| Crystal | Space group | Method | Result |
|---|---|---|---|
| BaLaCo4As4 | P4/mmm, #123 | r2SCAN + SOC | magnetic anisotropy constant -0.71 MJ/m³; magnetic anisotropy energy -0.21 meV per magnetic atom |
| VSbSe4 | C2/m | r2SCAN + SOC | magnetic anisotropy constant 0.028 MJ/m³; magnetic anisotropy energy 0.026 meV per magnetic atom |
| ScMn4P2 | P42/mnm, #136 | r2SCAN + SOC | magnetic anisotropy constant 0.56 MJ/m³; magnetic anisotropy energy 0.082 meV per magnetic atom |
| La2Ni7 | R-3m, #166 | r2SCAN + SOC | magnetic anisotropy constant 0.040 MJ/m³; magnetic anisotropy energy 0.0094 meV per magnetic atom |
| V2Fe2Co2GeSi | P-4m2, #115 | r2SCAN + SOC | magnetic anisotropy constant -0.0026 MJ/m³; magnetic anisotropy energy -0.0004 meV per magnetic atom |
| Zr2Fe3Ru | P63/mmc, #194 | r2SCAN + SOC | magnetic anisotropy constant -0.28 MJ/m³; magnetic anisotropy energy -0.053 meV per magnetic atom |
| Ti3TaFe2 | P4/mmm, #123 | r2SCAN + SOC | magnetic anisotropy constant -0.23 MJ/m³; magnetic anisotropy energy -0.042 meV per magnetic atom |
| Sc2MnAl | P4/mmm, #123 | r2SCAN + SOC | magnetic anisotropy constant -0.086 MJ/m³; magnetic anisotropy energy -0.042 meV per magnetic atom |
| CuCrZrS4 | P2/m | r2SCAN + SOC | magnetic anisotropy constant 0.035 MJ/m³; magnetic anisotropy energy 0.028 meV per magnetic atom |
| Mn2FeAl | Pmmm, #47 | r2SCAN + SOC | magnetic anisotropy constant 0.36 MJ/m³; magnetic anisotropy energy 0.039 meV per magnetic atom |
| CrZn12 | I4/mmm, #139 | r2SCAN + SOC | magnetic anisotropy constant -0.0003 MJ/m³ |
| CrAu6Zn | P4/mmm, #123 | r2SCAN + SOC | magnetic anisotropy constant 0.51 MJ/m³; magnetic anisotropy energy 0.43 meV per magnetic atom |
| MnFeAlSi | I-4m2 | r2SCAN + SOC | magnetic anisotropy constant -0.67 MJ/m³; magnetic anisotropy energy -0.10 meV per magnetic atom |
| Fe14RuIr | Cmmm, #65 | r2SCAN + SOC | magnetic anisotropy constant 0.61 MJ/m³; magnetic anisotropy energy 0.053 meV per magnetic atom; magnetic anisotropy field 0.64 T; magnetic hardness parameter 0.37; bound on the energy product 885 kJ/m³ |
| Zr3Fe2Co | Cmmm, #65 | r2SCAN + SOC | magnetic anisotropy constant 0.22 MJ/m³; magnetic anisotropy energy 0.046 meV per magnetic atom; magnetic anisotropy field 2.6 T; magnetic hardness parameter 2.45; bound on the energy product 9 kJ/m³ |
| Ti4TaFe | C2/m | r2SCAN + SOC | magnetic anisotropy constant 0.11 MJ/m³; magnetic anisotropy energy 0.062 meV per magnetic atom |